Computed values

Within PBEsol+DMFT, FePt$_2$Ga (space group I4/mmm) (+2% strain along [001], no Poisson relaxation) is found to have a largest local d moment surviving at long times in the paramagnet of 2.708 Bohr magnetons and a largest instantaneous d-shell magnetic moment of 2.862 Bohr magnetons.

Within PBEsol+DMFT, Nb$_3$TeSe$_5$ (space group Cm) is found to have a largest local d moment surviving at long times in the paramagnet of 0.150 Bohr magnetons, a largest instantaneous d-shell magnetic moment of 1.712 Bohr magnetons and a quasiparticle mass renormalization of 1.094.

Within PBEsol+DMFT, Mn$_3$FeB$_3$C (space group Pm) (+2.4% biaxial strain parallel to (001)) is found to have a largest local d moment surviving at long times in the paramagnet of 1.250 Bohr magnetons, a largest instantaneous d-shell magnetic moment of 2.234 Bohr magnetons and a quasiparticle mass renormalization of 2.578.

Within PBEsol+DMFT, Li$_3$NbS$_2$Se$_2$ (space group Cmm2) is found to have a largest local d moment surviving at long times in the paramagnet of 0.026 Bohr magnetons and a largest instantaneous d-shell magnetic moment of 1.661 Bohr magnetons.

Within PBEsol+DMFT, wolframite-type nickel(II) molybdate is found to have a largest local d moment surviving at long times in the paramagnet of 1.812 Bohr magnetons and a largest instantaneous d-shell magnetic moment of 1.871 Bohr magnetons.

ε-trinickel nitride (under uniaxial strain of +1% in the [1$\bar{1}$00] direction) was studied in PBEsol+DMFT, where its largest local d moment surviving at long times in the paramagnet equals 0.107 Bohr magnetons, its largest instantaneous d-shell magnetic moment equals 1.073 Bohr magnetons and its quasiparticle mass renormalization equals 1.547.

Ni$_2$AuSn$_4$ (space group R$\bar{3}$m) (external pressure of 2.5 GPa) was studied in PBEsol+DMFT, where its largest local d moment surviving at long times in the paramagnet equals 0.028 Bohr magnetons, its largest instantaneous d-shell magnetic moment equals 0.947 Bohr magnetons and its quasiparticle mass renormalization equals 1.102.

Sr$_3$MnN$_3$ (space group Cmcm) was studied in PBEsol+DMFT, where its largest local d moment surviving at long times in the paramagnet equals 2.064 Bohr magnetons and its largest instantaneous d-shell magnetic moment equals 2.504 Bohr magnetons.